Computed values

[HSE] Cs4HgGa12Sb6P4 (I-43m): volume = 25.6 Å³ per atom
[r²SCAN+rVV10] Y4Sb3Te5 (Pmm2): volume = 28.2 Å³ per atom
[r²SCAN] Cu11Zn6GeSe3S15 (P31m): volume = 18.7 Å³ per atom
[r²SCAN+rVV10] Zr3SeS5 (P31m): volume = 23.4 Å³ per atom
[HSE] Ca2AlSiAs (P63mc), treated as non-magnetic: volume = 23.9 Å³ per atom
[rev-vdW-DF2] CdIn2GeAs4 (I-4): volume = 27.4 Å³ per atom
[PBE0] SrTiSiO5 (C2/c): volume = 12.1 Å³ per atom
[r²SCAN+rVV10] ordered Hg0.5Cd0.5P2 (C2): volume = 22.2 Å³ per atom
[r²SCAN] LiSrPbReO6 (R3): volume = 12.4 Å³ per atom
[r²SCAN] Ba3Si4H2 (C2/c): volume = 25.6 Å³ per atom
[r²SCAN] Sc4ZrC2N3 (R-3m): volume = 12.0 Å³ per atom
[r²SCAN] RbAlSn2Ge3 (P42/mmc): volume = 29.5 Å³ per atom
[r²SCAN] Ta6WMnFe8Sb8 (F-43m): volume = 17.1 Å³ per atom
[r²SCAN] Li2Cu5Zn5 (P3m1): volume = 12.6 Å³ per atom
[r²SCAN] Sc7TiN8 (Fm-3m): volume = 11.1 Å³ per atom
[r²SCAN] Co3IrO6 (R3): volume = 9.1 Å³ per atom